Calculated properties

MnGa2Se4 (manganese selenogallate) (P-42m, no. 111), (1 0 1) surface plane, terminated by half a plane of GaSe2 over Se, from the bulk band edges by HSE06 → IP 6.06 eV